Within GGA-PBEsol, CuHgGaTe3 (Cm) is found to have a bulk modulus K of 50 GPa.